Simulation summary

We ran vdW-DF-C09 on the (112̄0) surface of ZnCdMgO₃ (P3m1) (d_slab = 10.1 Å) and found that its ionization potential is 5.42 eV.